Calculated properties

compound  space group  theory  result
K2AsTe2  No. 62  r²SCAN + spin-orbit coupling  spin splitting of the valence band 0.00 meV; valence-band spin-splitting constant 0.00 eV Å; conduction band spin-splitting energy 0.00 meV; spin-splitting parameter α of the conduction band 0.00 eV Å
Sr2AcPaSb4  P2/m  r²SCAN + spin-orbit coupling  spin splitting of the valence band 0.00 meV; valence-band spin-splitting constant 0.00 eV Å; conduction band spin-splitting energy 0.00 meV; spin-splitting parameter α of the conduction band 0.00 eV Å
C4H10Bi  No. 14  r²SCAN + spin-orbit coupling  spin splitting of the valence band 0.00 meV; valence-band spin-splitting constant 0.00 eV Å; conduction band spin-splitting energy 0.00 meV; spin-splitting parameter α of the conduction band 0.00 eV Å
C17H13ClO6  No. 2  r²SCAN + spin-orbit coupling  spin splitting of the valence band 0.00 meV; valence-band spin-splitting constant 0.00 eV Å; conduction band spin-splitting energy 0.00 meV; spin-splitting parameter α of the conduction band 0.00 eV Å
ZrSe2S  No. 11  r²SCAN + spin-orbit coupling  spin splitting of the valence band 0.00 meV; valence-band spin-splitting constant 0.00 eV Å; conduction band spin-splitting energy 0.00 meV; spin-splitting parameter α of the conduction band 0.00 eV Å
CsAs3O8  No. 15  r²SCAN + spin-orbit coupling  spin splitting of the valence band 0.00 meV; valence-band spin-splitting constant 0.00 eV Å; conduction band spin-splitting energy 0.00 meV; spin-splitting parameter α of the conduction band 0.00 eV Å
Tl2Cd3Cl8 (thallium cadmium chloride)  No. 12  r²SCAN + spin-orbit coupling  spin splitting of the valence band 0.00 meV; valence-band spin-splitting constant 0.00 eV Å; conduction band spin-splitting energy 0.00 meV; spin-splitting parameter α of the conduction band 0.00 eV Å
Cs2H2P2O7  No. 15  r²SCAN + spin-orbit coupling  spin splitting of the valence band 0.00 meV; valence-band spin-splitting constant 0.00 eV Å; conduction band spin-splitting energy 0.00 meV; spin-splitting parameter α of the conduction band 0.00 eV Å
lithium yttrium polyphosphate (LiYP4O12)  No. 15  r²SCAN + spin-orbit coupling  spin splitting of the valence band 0.00 meV; valence-band spin-splitting constant 0.00 eV Å; conduction band spin-splitting energy 0.00 meV; spin-splitting parameter α of the conduction band 0.00 eV Å
C10H9Cl2NO3  No. 2  r²SCAN + spin-orbit coupling  spin splitting of the valence band 0.00 meV; valence-band spin-splitting constant 0.00 eV Å; conduction band spin-splitting energy 0.00 meV; spin-splitting parameter α of the conduction band 0.00 eV Å
beta-Hg3K2Ge2S8  -  r²SCAN + spin-orbit coupling  spin splitting of the valence band 9 meV; valence-band spin-splitting constant 0.15 eV Å; conduction band spin-splitting energy 0.00 meV; spin-splitting parameter α of the conduction band 0.06 eV Å
Sc2O2BrCl  No. 25  r²SCAN + spin-orbit coupling  spin splitting of the valence band 0.00 meV; conduction band spin-splitting energy 0.00 meV